Ga$_4$Se$_3$S (P3m1), Pb atom occupying a Ga lattice site (site 2 of 4), 1/16 substitution | PBE+D3(BJ) | substitution energy 1.9 eV
PtPdCu$_2$ intermetallic (C2/m), (010) facet, slab thickness = 8.2 Å | PBE | surface energy 1.7 J/m²
cadmium mercury calcium sulfide CdHgCa$_2$S$_4$ (P3m1) | PBE | lattice constant a 4.352 Å | lattice constant c 14.08 Å
HfSeTe (P-3m1), isolated sheet, 4 monolayers | LDA | cleavage energy 0.3 J/m²
tungsten molybdenum silicide WMoSi$_4$ (Cmmm) | SevenNet-0 (machine-learned potential) | volume 14 Å³ per atom
orthorhombic NiGe (Pnma), (010) surface, 5.2 Å film | r²SCAN (remark: doubtful: it includes the strain energy of another functional's geometry) | surface energy 1.5 J/m²
TiCrCN(11-20) (R3m), slab thickness = 5.9 Å | PBEsol (remark: not the ground state) | work function 4.1 eV
Al$_6$SbP$_2$As$_3$ (Cm) | r²SCAN (remark: doubtful: it includes the strain energy of another functional's geometry) | formation energy -0.6 eV per atom
Al2SeS (P3m1), sheet, 4 layers | r²SCAN+D3(BJ) (remark: doubtful) | ionization energy 5.9 eV
Ge$_5$SiAsP$_5$ (Cm), isolated sheet, 2 monolayers | PBE+D3(BJ) (remark: doubtful) | electron affinity 4.3 eV
B3 zinc oxide(110), slab thickness = 8.1 Å | SevenNet-0+D3(BJ) (machine-learned potential) | surface energy 1.2 J/m²
magnesium cadmium zinc oxide MgCdZn$_2$O$_4$ (P3m1) | SevenNet-l3i5+D3(BJ) (machine-learned potential) | bulk modulus 120 GPa
SrTiGeO$_5$ (P2$_1$/c), Ga atom occupying a Ge lattice site, 1/4 substitution | revPBE | calculated widest gap near the Fermi level 2.797 eV | calculated gap between filled and empty levels 0.000 eV
MgPt2In3 (R3m), Au substituting for Pt (next to 5 In and 3 Mg), 1 in 8 | PBEsol (remark: doubtful: it includes the strain energy of another functional's geometry) | substitution energy 0.6 eV
vanadium tetrafluoride, O atom occupying a F lattice site (1-fold site) in a sheet, 12.5% O doping | r²SCAN | net spin moment of the cell 1 μB | largest spin moment on one atom 0.929 μB
RhCu intermetallic (P-6m2), (11-20) facet, slab thickness = 5.3 Å | PBE (remark: doubtful) | magnetic moment 0.4 μB per atom